| Compound | Functional | Remark | Result |
|---|---|---|---|
| CHCCHCCCH* dissociation to CHCCCHCC* + H* at the (10-11) surface of ruthenium | harmonic transition-state theory on rev-vdW-DF2 | this method missed its lab check on barriers | log10 k_fwd (s⁻¹) at 200 °C 6.2; log10 k_fwd (s⁻¹) at 300 °C 7.4; log10 k_fwd (s⁻¹) at 400 °C 8.3; log10 of the backward rate constant in site⁻¹ s⁻¹ at 300 °C and unit coverages 5.6 |
| splitting of chemisorbed Rh(CO) into a rhodium adatom and adsorbed CO on Rh(111) | harmonic transition-state theory on rev-vdW-DF2 | this method missed its lab check on barriers | log10 k_fwd (s⁻¹) at 200 °C 9.2; log10 k_fwd (s⁻¹) at 300 °C 9.9; log10 k_fwd (s⁻¹) at 400 °C 10.3; log10 of the backward rate constant in site⁻¹ s⁻¹ at 300 °C and unit coverages 11.1 |
| *CH3CH2C(O)CCCHCHCH + *O → *CH3CH2C(O)CCCHCHC + *OH on Mo(321) | harmonic transition-state theory on RPBE//rev-vdW-DF2 | - | 200 °C forward rate constant per site at unit coverages, log10(k/s⁻¹) 0.5; 300 °C forward rate constant per site at unit coverages, log10(k/s⁻¹) 2.7; 400 °C forward rate constant per site at unit coverages, log10(k/s⁻¹) 4.3; log10 of the backward rate constant in site⁻¹ s⁻¹ at 300 °C and unit coverages 3.3 |
| HCHO_ads → HCO_ads + H_ads on aluminum-terminated Al3Ta(110) | harmonic transition-state theory on r2SCAN+rVV10//rev-vdW-DF2 | the same calculation in rev-vdW-DF2 missed its lab check on barriers | log10 k_fwd (s⁻¹) at 200 °C 3.6; log10 k_fwd (s⁻¹) at 300 °C 5.4; log10 k_fwd (s⁻¹) at 400 °C 6.6; common logarithm of the reaction probability per molecule striking the surface from the gas at 300 °C 0.0 |
| COOH* dissociation to CO2* + H* at the (211) surface of iridium | harmonic transition-state theory on rev-vdW-DF2 | this method missed its lab check on barriers | log10 k_fwd (s⁻¹) at 200 °C 4.4; log10 k_fwd (s⁻¹) at 300 °C 5.9; log10 k_fwd (s⁻¹) at 400 °C 7.1; log10 of the backward rate constant in site⁻¹ s⁻¹ at 300 °C and unit coverages 4.1 |
| reaction Al(C2H5)3Cl* + CoCl* → Al(C2H5)2Cl* + Co(C2H5)Cl* on the Al/Co-terminated CoAl(110) surface | harmonic transition-state theory on rev-vdW-DF2 | this method missed its lab check on barriers; the program warned about an electronic state; the path may rise further; the barrier may be far too high, as the path may not begin at the reactant's lowest pose; only an estimate, as no saddle converged; further bonds break past the saddle | 200 °C forward rate constant per site at unit coverages, log10(k/s⁻¹) 0.9; 300 °C forward rate constant per site at unit coverages, log10(k/s⁻¹) 3.4; 400 °C forward rate constant per site at unit coverages, log10(k/s⁻¹) 5.1; log10 of the backward rate constant in site⁻¹ s⁻¹ at 300 °C and unit coverages -2.3 |